DFT results

compound & symmetry & system & theory & magnetic moment [μB per atom] \\
\hline
Fe2CoNi & R3m & (11-20) surface, 6.2 Å film & DFT-LDA & 1.98 \\